r²SCAN run on Ag3CrO6 (Cmc21) finished: ρ × λ (worst axis) = 179 ×10⁻¹⁶ Ω m², current spin polarization = -97 %
r²SCAN run on tetragonal Y2NiPd3Al4 (P-4m2, tetragonal) finished: ρ × λ (worst axis) = 20.1 ×10⁻¹⁶ Ω m²
r²SCAN run on tetragonal Ba2IrPd3Sb4 (P-4m2, tetragonal) finished: ρ × λ (worst axis) = 108 ×10⁻¹⁶ Ω m²
r²SCAN run on LaMn3Ge2 (P63/mmc) finished: ρ × λ (worst axis) = 23.0 ×10⁻¹⁶ Ω m², current spin polarization = 22 %
r²SCAN run on monoclinic Pd8In2Sn (C2/m, monoclinic) finished: ρ × λ (worst axis) = 12.2 ×10⁻¹⁶ Ω m²
r²SCAN run on Mg2PdIn5 (Cmcm) finished: ρ × λ (worst axis) = 25.5 ×10⁻¹⁶ Ω m²
r²SCAN run on rhombohedral Ta2RhC (R-3m, rhombohedral) finished: ρ × λ (worst axis) = 32.9 ×10⁻¹⁶ Ω m²
r2SCAN+rVV10 run on hexagonal La6RhBi2 (P-62m, hexagonal) finished: ρ × λ (worst axis) = 47.8 ×10⁻¹⁶ Ω m², current spin polarization = 6 %
r²SCAN run on Hf4GaN2 (Cmcm) finished: ρ × λ (worst axis) = 37.8 ×10⁻¹⁶ Ω m²
r²SCAN run on tetragonal TaVRhIr (I-4m2, tetragonal) finished: ρ × λ (worst axis) = 14.1 ×10⁻¹⁶ Ω m²
r²SCAN run on trigonal ScZr2Ru3 (P-3m1, trigonal) finished: ρ × λ (worst axis) = 16.3 ×10⁻¹⁶ Ω m²
r²SCAN run on HoRhZn (Pnma) finished: ρ × λ (worst axis) = 26.7 ×10⁻¹⁶ Ω m²
r²SCAN run on LaCo2SbAs (P4/nmm) finished: ρ × λ (worst axis) = 64.1 ×10⁻¹⁶ Ω m², current spin polarization = 26 %
r²SCAN run on MgPd4Te (Amm2) finished: ρ × λ (worst axis) = 19.7 ×10⁻¹⁶ Ω m²
r²SCAN run on CaLa3Zn2 (Pmc21) finished: ρ × λ (worst axis) = 39.3 ×10⁻¹⁶ Ω m²
r²SCAN run on BaCoRhAs2 (I-4m2) finished: ρ × λ (worst axis) = 37.7 ×10⁻¹⁶ Ω m²
r2SCAN+rVV10 run on trigonal SnGeTe3 (P-31m, trigonal) finished: ρ × λ (worst axis) = 39.8 ×10⁻¹⁶ Ω m²
r²SCAN run on orthorhombic Sc4Ni13C4 (Cmmm, orthorhombic) finished: ρ × λ (worst axis) = 26.4 ×10⁻¹⁶ Ω m²
r2SCAN+rVV10 run on monoclinic Hg5In4Cl4 (C2/m, monoclinic) finished: ρ × λ (worst axis) = 191 ×10⁻¹⁶ Ω m²
r²SCAN run on tetragonal Mg2AgAu (P4/mmm, tetragonal) finished: ρ × λ (worst axis) = 10.1 ×10⁻¹⁶ Ω m²
r²SCAN run on orthorhombic Mg2RuRhAs2 (Ibam, orthorhombic) finished: ρ × λ (worst axis) = 27.1 ×10⁻¹⁶ Ω m²
r²SCAN run on orthorhombic SmIr2B2 (Fddd, orthorhombic) finished: ρ × λ (worst axis) = 21.4 ×10⁻¹⁶ Ω m²
r²SCAN run on hexagonal YNi3Ga2 (P6/mmm, hexagonal) finished: ρ × λ (worst axis) = 41.6 ×10⁻¹⁶ Ω m²
r²SCAN run on monoclinic Sr5Si4 (C2/m, monoclinic) finished: ρ × λ (worst axis) = 108 ×10⁻¹⁶ Ω m²